Computed values

According to r²SCAN ΔSCF on r²SCAN+rVV10 geometries, a C atom (bonded to H, 2 C and Mg; one of 2 alike) of intact adsorbed MgCp2 on amorphous Al2O3 with 7.2 OH per nm² (coverage 0.90 per nm²) (remark: its lab check passed, but had no case like this; one small patch, and a learned potential made the glass; the surface is metastable, as it has a lower form; partly dissociated, with a bond stretched by over 18%; a bond of the surface opens) has an E_B(C 1s) (adsorbate-free surface E_vac = 0, calibrated to one experimental line) of 287.91 eV.

According to r²SCAN ΔSCF on r²SCAN+rVV10 geometries, a C atom (bonded to 3 H and C) of intact adsorbed EtSH on bare CoSi2(111), ending in a Si-Co-Si trilayer (coverage 0.91 per nm²) (remark: its lab check passed, but had no case like this; the hole is probably overscreened in this small cell; a charge-transfer final state, so the main line may lie higher) has a C 1s binding energy (referenced to the Fermi level, calibrated to one measured line) of 285.31 eV.

At the PBEsol ΔSCF on r²SCAN+rVV10 geometries level, a C atom (bonded to 3 H, and to Ru of the surface) of intact adsorbed AlMe3 on (2×2)-O_hcp/Ru(0001) at θ_O = 0.25 (areal coverage of 0.99 per square nanometer) (remark: its lab check passed, but had no case like this; partly dissociated, with a bond stretched by over 18%; at best metastable, as a reacted form is lower) shows a C 1s binding energy (referenced to the Fermi level, calibrated to one measured line) of 283.81 eV.

At the HSE06 ΔSCF on r²SCAN+rVV10 geometries level, a C atom (in a molecule with no bond to the surface; bonded to 3 H and C) of intact adsorbed Si(nPr)(OMe)3 on amorphous SiO2 with a surface Si-CH3 density of 4.1 nm⁻² (areal coverage of 0.69 per square nanometer) (remark: its lab check passed, but had no case like this; one small patch, and a learned potential made the glass) shows an E_B(C 1s) (adsorbate-free surface E_vac = 0, calibrated to one experimental line) of 289.46 eV.

At the RPBE ΔSCF on r²SCAN+rVV10 geometries level, a C atom (bonded to 2 H and 2 C, and to Mo of the surface) of intact adsorbed butanal on clean Mo(110) (areal coverage of 0.89 per square nanometer) (remark: its lab check passed, but had no case like this) shows a C 1s binding energy (referenced to the Fermi level, calibrated to one measured line) of 285.10 eV.

At the r²SCAN ΔSCF on r²SCAN+rVV10 geometries level, a C atom (bonded to 2 H, N and C) of intact adsorbed (3-aminopropyl)triethoxysilane on hydroxylated monoclinic HfO2(-111), with 2.3 terminal OH and 2.3 bridging OH per nm² (coverage 0.76 per nm²) (remark: its lab check passed, but had no case like this; partly dissociated, with a bond stretched by over 18%; a bond of the surface opens) shows an E_B(C 1s) (adsorbate-free surface E_vac = 0, calibrated to one experimental line) of 291.04 eV.

According to HSE06 ΔSCF on r²SCAN+rVV10 geometries, a C atom (in CH3O; bonded to 3 H and O) of reacted MeOH (split into CH3O (on Al) and H (on N)) on clean (10-10)-oriented AlN surface (areal coverage of 1.08 per square nanometer) (remark: its lab check passed, but had no case like this; other products may be lower) has an E_B(C 1s) (adsorbate-free surface E_vac = 0, calibrated to one experimental line) of 290.40 eV.

According to r²SCAN ΔSCF on r²SCAN+rVV10 geometries, a C atom (bonded to O and 2 C) of intact adsorbed hexafluoroacetylacetone (enol) on clean (100)-oriented TiN surface (areal coverage of 0.86 per square nanometer) (remark: its lab check passed, but had no case like this; at best metastable, as a reacted form is lower) has a C 1s binding energy (referenced to the Fermi level, calibrated to one measured line) of 286.35 eV.

At the r²SCAN ΔSCF on r²SCAN+rVV10 geometries level, a C atom (bonded to H, C and N; one of 2 alike) of intact adsorbed 1,3-dimethylimidazol-2-ylidene on hydrogen-passivated Si0.5Ge0.5(100)-2×1 surface (one H on each dimer atom) (areal coverage of 0.82 per square nanometer) (remark: one random arrangement of the alloy; at best metastable, as a reacted form is lower; a bond of the surface opens; less sure, as electrons probably drifted into a level that the hole pulls down) shows an E_B(C 1s) (adsorbate-free surface E_vac = 0, calibrated to one experimental line) of 291.66 eV.

According to PBEsol ΔSCF on r²SCAN+rVV10 geometries, a C atom (bonded to H, 2 C and Co; one of 5 alike) of intact adsorbed CoCp(CO)2 on clean Ir(111) (areal coverage of 0.98 per square nanometer) (remark: its lab check passed, but had no case like this; partly dissociated, with a bond stretched by over 18%; at best metastable, as a reacted form is lower) has a C 1s binding energy (referenced to the Fermi level, calibrated to one measured line) of 284.43 eV.

According to RPBE ΔSCF on r²SCAN+rVV10 geometries, a C atom (bonded to 2 C and 2 Co) of intact adsorbed dicobalt hexacarbonyl tert-butylacetylene on bare RuAl(110) (coverage 1.00 per nm²) (remark: its lab check passed, but had no case like this; at best metastable, as a reacted form is lower) has a C 1s binding energy (referenced to the Fermi level, calibrated to one measured line) of 283.74 eV.